Na3Np2S6Ti (C2/m) | r2SCAN shifted to the HSE06 gap | n(589 nm) 1.72
BrCl6K2Re (P1) | r2SCAN+rVV10 shifted to the HSE06 gap | n(589 nm) 1.50
AgCl2 (C2/m) | r2SCAN+rVV10 shifted to the HSE06 gap | n(589 nm) 0.78
Cs3CePu2Se6 (C2/m) | r2SCAN+rVV10 shifted to the HSE06 gap | index of refraction at 589 nm almost perpendicular to the ab-plane 2.10 | RI at 589 nm (vibration direction 5° from a) 2.27 | refractive index along the b axis at 589 nm 2.29